Calculations on tungsten atom replacing aluminum at the Σ3 [1-10](112) symmetric tilt grain boundary in RhAl of CsCl type (substitutional at the most compressed Al site, one solute per 0.87 nm²) with DFT (r2SCAN) (remark: not checked against measurements) yield a ΔE<sub>seg</sub> from a substitutional site in bulk RhAl (negative = attractive) of -0.67 eV.